Formula	Space group	Functional	Remark	Result
CoV2O6	P2_1/c	r2SCAN+U	-	single-crystal elastic constant C46 -2.5 GPa
Y2CoF8	C2/m	r2SCAN+U	-	single-crystal elastic constant C44 33.6 GPa; single-crystal elastic constant C55 73.3 GPa; single-crystal elastic constant C66 19.7 GPa; single-crystal elastic constant C15 -26.3 GPa; single-crystal elastic constant C25 30.9 GPa; single-crystal elastic constant C35 5.9 GPa
Nb4AuC2S	P-6m2	DFT (r2SCAN)	-	single-crystal elastic constant C11 329 GPa; single-crystal elastic constant C12 98.0 GPa; single-crystal elastic constant C13 166 GPa; single-crystal elastic constant C33 320 GPa; single-crystal elastic constant C44 99.6 GPa
Sc4C2O	R-3m	DFT (r2SCAN)	elastically unstable	single-crystal elastic constant C11 267 GPa; single-crystal elastic constant C12 71.8 GPa; single-crystal elastic constant C13 29.9 GPa; single-crystal elastic constant C33 202 GPa; single-crystal elastic constant C44 -13.1 GPa; single-crystal elastic constant C14 2.1 GPa
La3RhO6	R-3	DFT (r2SCAN)	-	single-crystal elastic constant C11 225 GPa; single-crystal elastic constant C12 115 GPa; single-crystal elastic constant C13 93.4 GPa; single-crystal elastic constant C33 134 GPa; single-crystal elastic constant C44 41.3 GPa; single-crystal elastic constant C14 2.9 GPa
Ni5V(PO4)6	R3	r2SCAN+U	-	single-crystal elastic constant C15 0.4 GPa
SrPd3Pt2	P6/mmm	DFT (r2SCAN)	-	single-crystal elastic constant C11 182 GPa; single-crystal elastic constant C12 95.5 GPa; single-crystal elastic constant C13 108 GPa; single-crystal elastic constant C33 288 GPa; single-crystal elastic constant C44 63.2 GPa
FeAu3O6	C2/m	r2SCAN+U	-	single-crystal elastic constant C44 6.4 GPa; single-crystal elastic constant C55 120 GPa; single-crystal elastic constant C66 65.2 GPa; single-crystal elastic constant C15 70.8 GPa; single-crystal elastic constant C25 -7.3 GPa; single-crystal elastic constant C35 51.2 GPa
C15H12O2	P21	r2SCAN+rVV10	-	single-crystal elastic constant C11 17.2 GPa; single-crystal elastic constant C12 9.1 GPa; single-crystal elastic constant C13 8.4 GPa; single-crystal elastic constant C22 16.6 GPa; single-crystal elastic constant C23 9.0 GPa; single-crystal elastic constant C33 25.1 GPa
Na3Fe2SbO6	C2/m	r2SCAN+U	-	single-crystal elastic constant C46 -17.2 GPa
LaOBr	P4/nmm	DFT (r2SCAN)	-	single-crystal elastic constant C11 129 GPa; single-crystal elastic constant C12 45.9 GPa; single-crystal elastic constant C13 34.8 GPa; single-crystal elastic constant C33 27.5 GPa; single-crystal elastic constant C44 32.0 GPa; single-crystal elastic constant C66 55.0 GPa
YCuGe	P6_3/mmc	DFT (r2SCAN)	-	single-crystal elastic constant C11 210 GPa; single-crystal elastic constant C12 60.0 GPa; single-crystal elastic constant C13 62.0 GPa; single-crystal elastic constant C33 115 GPa; single-crystal elastic constant C44 58.6 GPa
RbFeSe2	C2/c	r2SCAN+rVV10	-	single-crystal elastic constant C11 33.0 GPa; single-crystal elastic constant C12 13.1 GPa; single-crystal elastic constant C13 14.0 GPa; single-crystal elastic constant C22 31.9 GPa; single-crystal elastic constant C23 7.8 GPa; single-crystal elastic constant C33 60.1 GPa
SrPtSb2	P21/m	r2SCAN+rVV10	-	single-crystal elastic constant C44 17.5 GPa; single-crystal elastic constant C55 26.7 GPa; single-crystal elastic constant C66 21.3 GPa; single-crystal elastic constant C15 -0.3 GPa; single-crystal elastic constant C25 0.5 GPa; single-crystal elastic constant C35 1.1 GPa
yellow-phase CsPbI3	-	r2SCAN+rVV10	-	single-crystal elastic constant C44 9.1 GPa; single-crystal elastic constant C55 7.6 GPa; single-crystal elastic constant C66 12.2 GPa
Ag2GaAl4	R-3m	DFT (r2SCAN)	-	single-crystal elastic constant C11 121 GPa; single-crystal elastic constant C12 61.4 GPa; single-crystal elastic constant C13 87.9 GPa; single-crystal elastic constant C33 138 GPa; single-crystal elastic constant C44 47.4 GPa; single-crystal elastic constant C14 -13.2 GPa